Computed values

Calculations on LuWB4 (Cmmm) with r²SCAN yield a formation enthalpy of -0.63 eV per atom.
With r2SCAN+U, we obtain for KU2O6 (No. 131) a mass per unit volume of 6.69 g/cm^3 and a decomposition energy ΔEd (compound minus competing phases) of 37 meV atom⁻¹.
Calculations on alpha-NaVO3 (No. 15) with r²SCAN yield a shear modulus of 20.7 GPa and a Young's modulus E of 52 GPa.
Calculations on BaBe4O5 (C2/m) with r²SCAN yield a mean atomic volume of 9.3 Å³ per atom.
Calculations on Hf4Ti2SbAs2 (No. 119) with r²SCAN yield a formation enthalpy of -0.78 eV per atom.
With r²SCAN, we obtain for BeH2 (No. 119) a theoretical Eg of 5.75 eV.
Calculations on V2Be2CN2 (No. 164) with r2SCAN+rVV10 yield a mean atomic volume of 7.8 Å³ per atom.
With r²SCAN, we obtain for Pa2UGe (No. 123) a total magnetic moment per atom of 0.00 μ_B/atom.